{"compound": "orthorhombic GaAl3Fe6Re6", "space_group": "Fmm2, #42", "method": "GGA-PBEsol", "E_f [eV/atom]": 0.03}
{"compound": "orthorhombic GaFe4WV2", "space_group": "Pmmm, #47", "method": "GGA-PBEsol", "E_f [eV/atom]": -0.14}
{"compound": "orthorhombic Ag2TeS2Se", "space_group": "Cmc21, #36", "method": "r2SCAN meta-GGA", "E_f [eV/atom]": -0.06}
{"compound": "CaMgCu", "space_group": "Pbcm", "method": "r2SCAN meta-GGA", "E_f [eV/atom]": -0.09}
{"compound": "monoclinic Sn2GeTe3Se", "space_group": "Cm, #8", "method": "HSE06 hybrid DFT", "E_f [eV/atom]": -0.16}
{"compound": "tetragonal Ga2ZnCuLa", "space_group": "I-4m2, #119", "method": "r2SCAN+SOC", "E_f [eV/atom]": -0.54}
{"compound": "monoclinic Zn2Au3AgMg2Sr2", "space_group": "C2, #5", "method": "r2SCAN meta-GGA", "remark": "doubtful: it includes the strain energy of another functional's geometry", "E_f [eV/atom]": -0.48}
{"compound": "tetragonal InAg6Sb", "space_group": "I4/mmm, #139", "method": "r2SCAN+SOC", "remark": "doubtful: it includes the strain energy of another functional's geometry", "E_f [eV/atom]": 0.04}
{"compound": "monoclinic Ta2SrO6", "space_group": "C2/m, #12", "method": "GGA-PBEsol", "E_f [eV/atom]": -3.04}
{"compound": "In3GaSe3S", "space_group": "Pm", "method": "SevenNet-l3i5+D3(BJ) (machine-learned potential)", "E_f [eV/atom]": -0.53}
{"compound": "monoclinic Sn3ZrTe8", "space_group": "P2/m, #10", "method": "HSE06+D3(BJ)", "remark": "doubtful: it includes the strain energy of another functional's geometry", "E_f [eV/atom]": -0.30}
{"compound": "tetragonal ZnCaSr4", "space_group": "P4/mmm, #123", "method": "r2SCAN meta-GGA", "E_f [eV/atom]": -0.05}